We ran r2SCAN on orthorhombic U2Rh3Si5 (Ibam) and found that its volume is 16.6 Å³/atom.

We ran r2SCAN on orthorhombic Zr4CoGa3 (Pmm2) and found that its bulk modulus is 122 GPa.